Computed values

Co7Ge2Si2 (space group P3m1, trigonal), neutral Si vacancy (8-fold site), supercell size: 33 atoms | PBEsol+DMFT | largest lasting moment of a d shell in the paramagnet 1.216 μB | largest instantaneous moment of a d shell 1.781 μB